{"formula": "the gas-phase silylation PtCl2(CO)2 + SiH4 → Pt(SiH3)Cl(CO)2 + HCl", "xc": "transition-state theory with Eckart tunneling on r2SCAN-D4//ωB97X-D3(BJ)", "remark": "not checked against measurements", "log₁₀[k∞(100 °C)/(cm³ molec⁻¹ s⁻¹)]": -27.3, "log₁₀[k∞(200 °C)/(cm³ molec⁻¹ s⁻¹)]": -24.3, "log₁₀[k∞(300 °C)/(cm³ molec⁻¹ s⁻¹)]": -22.3, "log₁₀[k∞(400 °C)/(cm³ molec⁻¹ s⁻¹)]": -20.8}
{"formula": "acid dissociation [W(OH)4(H2O)2] ⇌ [W(OH)5(H2O)]⁻ + H⁺ in water", "xc": "r2SCAN-D4/SMD//B3LYP-D4 with no outer waters and a literature proton hydration energy", "remark": "the same calculation in ωB97M-V/SMD missed its lab check; the method's mean absolute error on like measurements is 4.0 log units", "acid dissociation exponent at 25 °C": 9.9}
{"formula": "β-Si3N4 (0001) facet functionalized with NH2 at 6.0/nm² and NH at 6.0/nm²", "case": "C atom (in C10H24MoN3; bonded to 3 H and N; one of 2 alike) of the adsorbed product of the step N-H* + Mo(NtBu)2(NMe2)2 → N-Mo(NtBu)2(NMe2)* + HNMe2, coverage = 0.67/nm2", "xc": "HSE06 ΔSCF on r2SCAN+rVV10 geometries", "remark": "not checked against measurements; the product may have lower forms", "core-level C 1s binding-energy shift (relative to C bonded to 3 H and N in gaseous Mo(NtBu)2(NMe2)2) [eV]": -1.00}
{"formula": "Si(100)-p(2×2) (clean, buckled dimers)", "case": "N atom (bonded to 2 C and Al) of intact adsorbed Al(NMe2)3, coverage = 0.85/nm2", "xc": "r2SCAN+rVV10", "minimum N–C bond length [Å]": 1.44, "largest bonded N–C distance [Å]": 1.45, "length of the N–Al bond [Å]": 1.80, "height above the topmost non-hydrogen atom of the adsorbate-free surface [Å]": 3.5}
{"formula": "CoSi2", "sg": "Fm-3m", "case": "free-standing 1.24 nm thick (100) film, 9 atomic layers, both faces Si-terminated, with 7.1 H atoms/nm² adsorbed in an ordered layer on the top face, 300 K, current along [011], by projection on atomic spheres", "xc": "DFT-r2SCAN", "ballistic conductance projected onto the H adsorbate, normalized to the total [%]": 0.2, "fraction of the ballistic conductance carried by layer 1 from the top (Si) [%]": 7.9, "fraction of the ballistic conductance carried by layer 2 from the top (Co) [%]": 18.0, "fraction of the ballistic conductance carried by layer 3 from the top (Si) [%]": 4.2, "fraction of the ballistic conductance carried by layer 4 from the top (Co) [%]": 14.5, "fraction of the ballistic conductance carried by layer 5 from the top (Si) [%]": 4.1}
{"formula": "reaction Ru(Me-amd)2* + H* → Ru(Me-amd)* + HMe-amd* on Ru/Si-terminated CsCl-type RuSi(110)", "case": "HMe-amd: N,N'-dimethylacetamidine, Me-amd: N,N'-dimethylacetamidinate", "xc": "rev-vdW-DF2", "remark": "this method puts whole depositions too far uphill", "ΔEr (each adsorbed species calculated separately) [eV]": 1.04}
{"formula": "gas-phase dissociation Si(NEt2)(OMe)3 → Si(OMe)3 + NEt2", "xc": "ωB97M-V//ωB97X-D3(BJ)", "remark": "not checked against measurements", "dissociation energy at 0 K [eV]": 4.43}
{"formula": "transition state in the aqueous oxidation of the Si-H bond of SiH3-H by peracetic acid", "case": "3 further explicit waters, etchant at 1 mol/L, one-step oxidation; at this point: Si-O forms, H-O forms, Si-H breaks, O-O breaks and H transfer", "xc": "ωB97M-V/SMD//B3LYP-D4", "Wiberg bond index of the Si–H bond to the leaving group": 0.61, "central Si atomic charge (IAO) [e]": 0.77, "IAO charge on the leaving H [e]": -0.20, "Wiberg bond order of the Si–O bond being formed": 0.52}
{"formula": "[TaO(NH3)(OH)3(H2O)]⁰(aq)", "case": "S = 0 state in a distorted octahedral environment", "xc": "ωB97M-V/SMD//B3LYP-D4 with no outer waters", "intrinsic atomic orbital partial charge on tantalum [e]": 1.88, "intrinsic atomic orbital charge on the ammonia ligand [e]": 0.23, "net IAO charge on the coordinated water molecule [e]": 0.13, "mean IAO charge of the hydroxo ligands [e]": -0.48, "IAO partial charge on the oxo oxygen [e]": -0.81, "IAO charge on the most positive H [e]": 0.432}
{"formula": "Be-doped rock-salt MgO (2 Be replacing Mg in 16 formula units)", "case": "pseudomorphic (001) film on TiN, one SQS supercell, P1 symmetry", "xc": "r2SCAN+rVV10", "remark": "not checked against measurements", "average Be–ligand bond length [Å]": 1.622, "length of the shortest bond to any beryllium atom [Å]": 1.589, "effective co-ordination number of beryllium": 3, "greatest distance of any Be atom from its ideal site [Å]": 0.82, "average Mg–ligand bond length [Å]": 2.092, "length of the shortest bond to any magnesium atom [Å]": 2.000}
{"formula": "Cl-substituted SnO2 (P42/mnm, O-site dopant fraction x = 3.12%, N_Cl = 1.7×10²¹ cm⁻³)", "case": "ordered neutral dopants, lattice constants fixed at pristine r2SCAN values, dopant site symmetry mm2, SOC neglected", "xc": "LAK on r2SCAN geometries", "remark": "not checked against measurements; another form is close in energy, and other methods may prefer it", "change in VBM energy due to doping, with the host atom cores as reference [eV]": -0.036, "remaining spectral weight at the top of the valence band [%]": 94, "Cl character of the VBM [%]": 1.9, "shift of the conduction band minimum on doping, referenced to the host atomic cores [eV]": -0.028, "Bloch spectral weight of the CB edge [%]": 97, "Cl contribution to the conduction band minimum [%]": 1.4}
{"formula": "P–O scission by OH⁻(aq) in PO(OH)2-OSi(OH)3 (PSG cluster model)", "case": "1 M etchant, +3 explicit H2O, direct reaction, no adduct formed", "xc": "ωB97M-V/SMD//B3LYP-D4", "remark": "this method missed its lab check; the change with temperature is unreliable", "activation free energy at 80 °C (largest rise from the reactants or any earlier minimum) [kJ/mol]": 124.9, "decadic logarithm of the Eyring–Polanyi rate per bond in s⁻¹ at 80 °C with etchant at 1 mol dm⁻³": -5.6}
{"formula": "pristine monoclinic ZrO2(-111)", "case": "Mo atom (bonded to 2 O and 2 Cl, and to 2 O of the surface) of intact adsorbed MoO2Cl2, coverage = 0.75/nm2", "xc": "PBEsol ΔSCF on r2SCAN+rVV10 geometries", "remark": "its lab check passed, but had no case like this; its calibration, in a metal, may not carry over; at best metastable, as a reacted form is lower; less sure, as electrons probably drifted into a level that the hole pulls down; functionals disagree widely; less sure for a transition metal in a compound", "Mo 3d5/2 core-level binding energy (CLBE, from the surface's pre-adsorption vacuum level, aligned to one measured peak) [eV]": 236.88}
{"formula": "amorphous In-Zn-O with In:Zn = 1:5", "case": "Zn atom (with a share of the trapped electrons; neighbours O at 1.95 and 2.00 Å; nearest metal Zn at 2.42 Å; 1.94 Å from the defect) at an O vacancy holding one H (charge -1; as H on metal; the missing O was bonded to 4 Zn; nearest metals Zn at 1.8 Å, Zn at 1.9 Å, Zn at 2.2 Å, Zn at 2.8 Å and Zn at 3.4 Å)", "xc": "LAK on r2SCAN geometries", "remark": "such values missed their lab check; a learned potential made the glass; it may ionize in a larger cell; metals trap two of the electrons, and in HSE06 such forms are almost never as stable as charge +1", "⁶⁷Zn quadrupole coupling C_Q (eQV_zz/h) [MHz]": 39.8, "asymmetry parameter η of the electric field gradient tensor": 0.40}
{"formula": "dissociative (e,2e) reaction of gas-phase AlF2Cl leading to neutral AlF2 and the Cl⁺ ion", "xc": "r2SCAN-D4//ωB97X-D3(BJ)", "remark": "not checked against measurements", "0 K thermochemical limit for the reaction [eV]": 17.93}
{"formula": "wurtzite GaN", "sg": "P63mc", "case": "vacancy of Ga next to a vacancy of N, charge +2, spin 1, about Cs symmetry, nucleus: N with 3 Ga at 1.92 to 1.93 Å, with the most spin, mean of 2 alike", "xc": "PBEsol on HSE06 geometries", "¹⁴N isotropic hyperfine coupling constant [MHz]": 11.9, "¹⁴N anisotropic hyperfine constant b (A∥ = a + 2b) [MHz]": 14.4, "e²Qq/h (¹⁴N) [MHz]": 2.53, "net unpaired spin inside the atomic Voronoi polyhedron [electrons]": 0.644}